crystal  space group  case  functional  result
ZnCl₂  -  2D sheet, cell parameters taken from NiCl₂  r²SCAN+rVV10  ionization energy 7.97 eV
tetragonal SrTi₂SnO₆  P4/mmm, no. 123  under an applied pressure of 1.5 GPa  AM05  volume 11.8 Å³/atom